Calculations on trigonal WCoAl (0001) (P3$_1$12) (d$_{slab}$ = 4.3 Å) with r2SCAN meta-GGA yield a vacuum work function of 4.6 eV.
Calculations on orthorhombic GdYGe$_2$ (Amm2) with PET-OMat-S (machine-learned potential) yield a ΔE$_f$ of -0.9 eV per atom.
With rev-vdW-DF2, we obtain for PbSi3C3Sn (P3m1) (remark: doubtful: the k-mesh, or the interpolation on it, may be too coarse) an average DOS within approximately ±0.2 eV of the Fermi level of 0.207 states/eV per atom.
With PBE0@PBE, we obtain for Li2PdP2O7 (Imma) (remark: doubtful) a calculated width of the largest electronic gap close to E$_F$ of 3.454 eV.
With GGA-PBE, we obtain for monoclinic RuNiSi$_2$ (001) (P2$_1$) (d$_{slab}$ = 9.1 Å) (remark: doubtful: it includes the strain energy of another functional's geometry) a surface formation energy of 1.8 J m-2.
Calculations on a 2D sheet of rhombohedral GeGa$_2$Te$_4$ (R3m) (2 layers thick) with r2SCAN meta-GGA yield a calculated bandgap of 0.0 eV.
With r2SCAN meta-GGA, we obtain for tetragonal WGeSi (100) (I4mm) (d$_{slab}$ = 9.8 Å) an average DOS within approximately ±0.2 eV of the Fermi level of 0.546 states/eV per atom.
With GGA-PBEsol, we obtain for the (010) surface of TaW (P2/m) (20.4 Å film) a vacuum work function of 4.8 eV.
With DFT-LDA, we obtain for orthorhombic NiSi (010) (Pmmn) (d$_{slab}$ = 13.1 Å) a vacuum work function of 4.9 eV. In the lab, NiSi (Pnma) shows a work function of 4.82 eV.
With GGA-PBEsol, we obtain for orthorhombic PtNiGeSi (Pmn2$_1$) an average DOS within approximately ±0.2 eV of the Fermi level of 0.287 states/eV per atom.
Calculations on SnSi3Ge4 (P-43m) with PET-OMat-S (machine-learned potential) yield an isotropic shear modulus μ (Hill approximation) of 43.67 GPa, a Hill Young's modulus E$_H$ of 106.4 GPa, an enthalpy of mixing ΔH$_{mix}$ from the F$\bar{4}$3m end members SiGe and SnGe of 39.66 meV per atom, a VRH Poisson's ratio of 0.219, a calculated Vickers hardness (empirical relation) of 6.594 GPa and a polycrystalline longitudinal sound velocity of 5.301 km/s.
Calculations on monoclinic Al$_2$GeSiO$_7$ (010) (Cm) (d$_{slab}$ = 11.8 Å) with WC (remark: doubtful: it includes the strain energy of another functional's geometry) yield a surface formation energy of 1.7 J m-2.
Calculations on PbCdTe2 (R3m) with r2SCAN meta-GGA yield a calculated minimum direct energy gap of 0.994 eV.
With r2SCAN meta-GGA, we obtain for the (111) surface of Pt3Hg (Pm-3m) (9.2 Å film) a surface formation energy of 1.1 J m-2.
Calculations on a sheet of 3R-WS2 (R3m) (3 layers) with DFT-LDA (remark: doubtful) yield an electron effective mass m* of 0.31 m₀.
Calculations on tetragonal Pt$_3$Rh$_5$ (I4/mmm) with GGA-PBE yield a calculated bandgap of 0.0 eV.